DFT results

| Crystal | Space group | Case | Functional | Remark | Result |
|---|---|---|---|---|---|
| C9H8ClNO3 | P-1 | at 3 GPa | GW (G₀W₀@r2SCAN) | - | computed bandgap energy 5.10 eV |
| C6H13ClN2 | Cmc21 | at 2 GPa | HSE06+D3(BJ) | without LO-TO splitting | highest phonon wavenumber at q = 0 (without LO–TO splitting) 3216 cm^-1 |
| MgCdZn2Se4 | I-42m | - | GGA-PBEsol | - | atomic volume 24.7 Å³/atom |
| orthorhombic K2SiAsP | Ima2, #46 | uniaxial ε_[001] = -2.4%, ε_⊥ = 0 | HSE | - | computed E_g^dir 2.353 eV; energy relative to the unstrained structure 2.049 meV/atom; axial stress under uniaxial loading (tensile positive) -0.953 GPa |